DFT results

1. Mn3Pt (P63/mmc, hexagonal), (0001)-oriented surface, 7.9 Å slab: r2SCAN (remark: doubtful) total density of states (TDOS) at EF 0.579 states/eV per atom
2. CoPtNi (P3m1, trigonal), Al(Pt) defect, 1-in-9 replacement: PBE (remark: doubtful) substitution energy -1.55 eV
3. Hf2Ti2CN3 (R-3m, rhombohedral), (11-20)-oriented surface, 4.7 Å slab: r2SCAN average DOS within approximately ±0.2 eV of the Fermi level 0.489 states/eV per atom
4. Ga4AlSb5 (Cm), Se substituting for Sb (site 3 of 5), 1 in 15: r2SCAN (remark: doubtful: it includes the strain energy of another functional's geometry) substitution energy 0.10 eV